compound & system & method & remark & result \\
\hline
hydroxylated α-cristobalite SiO2(101) (single silanols, 4.9 OH/nm²) & surface O atom (bonded to H and Si, and to Mg of the adsorbate; level with the adsorbate-free surface's top heavy atom) beside the adsorbed product of the step O-Mg(EtCp)* + O3 → O-Mg(EtCpO3)* (earlier: Mg(EtCp)2 binds at O-H and loses EtCp as EtCpH), at a coverage of 0.61/nm² & r²SCAN ΔSCF on r²SCAN+rVV10 geometries & its lab check passed, but had no case like this; the product may have lower forms & binding energy Eb of the oxygen 1s level with respect to the vacuum level of the surface without adsorbates (calibrated to one measured line) 539.80 eV; O 1s core-level shift with respect to the substrate line 1.83 eV; O 1s XPS shift due to initial-state effects, measured from the substrate's own peak 1.33 eV; final-state (screening) contribution to the O 1s binding energy shift from the substrate line 0.50 eV \\
bare m-HfO2(-111) surface & surface O atom (bonded to 3 Hf, and to Zr of the adsorbate; 0.4 Å below the adsorbate-free surface's top heavy atom) beside intact adsorbed ZrCp(NMe2)3, at a coverage of 0.76/nm² & r²SCAN ΔSCF on r²SCAN+rVV10 geometries & its lab check passed, but had no case like this & binding energy Eb of the oxygen 1s level with respect to the vacuum level of the surface without adsorbates (calibrated to one measured line) 535.19 eV; O 1s core-level shift with respect to the substrate line -0.29 eV; O 1s XPS shift due to initial-state effects, measured from the substrate's own peak -0.13 eV; final-state (screening) contribution to the O 1s binding energy shift from the substrate line -0.16 eV \\
bare W(110) surface & O atom (bonded to C and Si, and to W of the surface; one of 2 alike) of intact adsorbed Si(OEt)4, at a coverage of 0.88/nm² & RPBE ΔSCF on r²SCAN+rVV10 geometries & its lab check passed, but had no case like this; partly dissociated, with a bond stretched by over 18%; at best metastable, as a reacted form is lower & BE(O 1s) relative to the Fermi edge with single-line experimental calibration 532.15 eV \\
bare β-Ga2O3(010) & surface O atom (bonded to Ga, and to W of the adsorbate; 0.7 Å above the adsorbate-free surface's top heavy atom) beside reacted WF6 (split into F5W (on Ga and O) and F (on Ga)), coverage 0.73 per nm² & HSE06 ΔSCF on r²SCAN+rVV10 geometries & its lab check passed, but had no case like this; the surface is metastable, as it has a lower form; other products may be lower & binding energy Eb of the oxygen 1s level with respect to the vacuum level of the surface without adsorbates (calibrated to one measured line) 537.45 eV; O 1s core-level shift with respect to the substrate line 1.16 eV \\
(OH + H)/AlN(10-10) (one Al-OH bond per top Al, one N-H bond per top N) & surface O atom (bonded to H and Al, and to Al of the adsorbate; donating an H bond to O; level with the adsorbate-free surface's top heavy atom) beside intact adsorbed AlMe2Cl, at a coverage of 1.08/nm² & HSE06 ΔSCF on r²SCAN+rVV10 geometries & its lab check passed, but had no case like this; the surface is metastable, as it has a lower form & binding energy Eb of the oxygen 1s level with respect to the vacuum level of the surface without adsorbates (calibrated to one measured line) 537.17 eV \\
a-InGaZnO4 with OH coverage of 6.9 nm⁻² & surface O atom (bonded to Ga, and to Hf of the adsorbate; 0.5 Å below the adsorbate-free surface's top heavy atom) beside the adsorbed product of the step O-Hf(NMe2)3* + H2O → O-Hf(NMe2)2(OH)* + HNMe2 (earlier: Hf(NMe2)4 binds at O-H and loses NMe2 as HNMe2), at a coverage of 0.86/nm² & HSE06 ΔSCF on r²SCAN+rVV10 geometries & its lab check passed, but had no case like this; one small patch, and a learned potential made the glass; the surface is metastable, as it has a lower form; the product may have lower forms & binding energy Eb of the oxygen 1s level with respect to the vacuum level of the surface without adsorbates (calibrated to one measured line) 535.09 eV; O 1s core-level shift with respect to the substrate line 0.56 eV \\
Si(100)-(2×1), with one OH and one H on each dimer, and every OH on the same side of the row & surface O atom (bonded to H and Si, and to Ti of the adsorbate; level with the adsorbate-free surface's top heavy atom) beside intact adsorbed Ti(OMe)4, coverage 0.85 per nm² & PBEsol ΔSCF on r²SCAN+rVV10 geometries & its lab check passed, but had no case like this; the surface is metastable, as it has a lower form; at best metastable, as a reacted form is lower & binding energy Eb of the oxygen 1s level with respect to the vacuum level of the surface without adsorbates (calibrated to one measured line) 536.83 eV \\
chlorinated α-Al2O3(0001), with 5.1 terminal Cl and 5.1 bridging OH per nm² & surface O atom (bonded to 3 Al, and to Hf of the adsorbate; 2.4 Å below the adsorbate-free surface's top heavy atom) beside the adsorbed product of the step O-H* + Hf(NEtMe)4 → O-Hf(NEtMe)3* + HNEtMe, coverage 0.73 per nm² & r²SCAN ΔSCF on r²SCAN+rVV10 geometries & its lab check passed, but had no case like this; the product may have lower forms & binding energy Eb of the oxygen 1s level with respect to the vacuum level of the surface without adsorbates (calibrated to one measured line) 537.81 eV; O 1s core-level shift with respect to the substrate line -0.31 eV; O 1s XPS shift due to initial-state effects, measured from the substrate's own peak 0.18 eV; final-state (screening) contribution to the O 1s binding energy shift from the substrate line -0.49 eV \\
bare Ru(0001) surface & O atom (bonded to C and Hf, and to Ru of the surface; one of 3 alike) of intact adsorbed Hf(OEt)4, at a coverage of 0.63/nm² & RPBE ΔSCF on r²SCAN+rVV10 geometries & its lab check passed, but had no case like this & BE(O 1s) relative to the Fermi edge with single-line experimental calibration 530.98 eV \\
clean (10-10)-oriented GaN surface & O atom (bonded to C; O-C 1.14 Å; one of 2 alike) of intact adsorbed W(CO)6, at a coverage of 1.01/nm² & r²SCAN ΔSCF on r²SCAN+rVV10 geometries & its lab check passed, but had no case like this; at best metastable, as a reacted form is lower; less sure, as electrons probably drifted into a level that the hole pulls down & binding energy Eb of the oxygen 1s level with respect to the vacuum level of the surface without adsorbates (calibrated to one measured line) 539.25 eV \\
bare CoSi2(111) slab whose topmost trilayer is Si–Co–Si & O atom (bonded to C and Ti, and to Si of the surface; one of 3 alike) of intact adsorbed Ti(OMe)4, at a coverage of 0.91/nm² & PBEsol ΔSCF on r²SCAN+rVV10 geometries & its lab check passed, but had no case like this & BE(O 1s) relative to the Fermi edge with single-line experimental calibration 532.92 eV \\
(0001)-oriented hexagonal La2O3 with a hydroxylated surface carrying 10.0 OH sites per nm² & surface O atom (bonded to H and 2 La, and to Zr of the adsorbate; donating an H bond to O; 0.1 Å above the adsorbate-free surface's top heavy atom) beside the adsorbed product of the step O-H* + Zr(NEtMe)4 → O-Zr(NEtMe)3* + HNEtMe, at a coverage of 0.83/nm² & r²SCAN ΔSCF on r²SCAN+rVV10 geometries & its lab check passed, but had no case like this; one of several forms of this termination; the surface is metastable, as it has a lower form; the product may have lower forms; a little less sure, as it converged slowly & binding energy Eb of the oxygen 1s level with respect to the vacuum level of the surface without adsorbates (calibrated to one measured line) 534.64 eV \\